First-principles data

With DFT (r2SCAN), we obtain for a Ga atom (bonded to 4 O; 3.80 Å from the defect) at an O vacancy holding two H (charge 0; as two H on metals; the missing O was bonded to 3 Ga; nearest metals Ga at 1.6 Å, Ga at 2.0 Å, Ga at 2.1 Å, Ga at 3.0 Å and Ga at 3.6 Å) in Ga$_{2}$O$_{3}$ in the amorphous phase (remark: such values missed their lab check; a learned potential made the glass) a gallium-71 quadrupolar coupling C_Q of 14.0 MHz and a quadrupolar asymmetry parameter η$_{Q}$ of 0.75.
With HSE06 on r2SCAN geometries, we obtain for a Ga atom (bonded to 4 O at 1.82 to 1.94 Å) in amorphous In-Ga-O with In:Ga = 1:5 (non-defective cell, melt-quench realization 4) (remark: such values missed their lab check; a learned potential made the glass) a gallium-71 quadrupolar coupling C_Q of 17.8 MHz.
Calculations on a Ga atom (bonded to 5 O; 3.71 Å from the defect) at an O vacancy holding one H (charge -1; as H on metal; the missing O was bonded to 2 In and 2 Ga; nearest metals In at 1.9 Å, Ga at 1.9 Å, Ga at 2.1 Å, In at 2.6 Å and Ga at 3.5 Å) in amorphous In-Ga-O with In:Ga = 2:1 with HSE06 on r2SCAN geometries (remark: such values missed their lab check; a learned potential made the glass; metals trap two of the electrons, and in HSE06 such forms are almost never as stable as charge +1) yield a gallium-71 quadrupolar coupling C_Q of 28.0 MHz.
With LAK on r2SCAN geometries, we obtain for a Ga atom (neighbours O at 1.84, 1.85 and 1.85 Å; H at 1.54 Å; nearest metal Zn at 2.90 Å; 1.54 Å from the defect) at an O vacancy with one H 2.0 Å away (charge -1; as H on metal; the missing O was bonded to 1 In and 2 Ga; the metals nearest to the vacant site are Ga at 1.5 Å, In at 1.6 Å, Ga at 2.3 Å, Ga at 3.3 Å and Zn at 3.6 Å) in amorphous In-Ga-Zn oxide (In:Ga:Zn = 1:4:1) (remark: such values missed their lab check; a learned potential made the glass; metals trap two of the electrons, and in HSE06 such forms are almost never as stable as charge +1) a gallium-71 quadrupolar coupling C_Q of 23.6 MHz and a quadrupolar asymmetry parameter η$_{Q}$ of 0.88.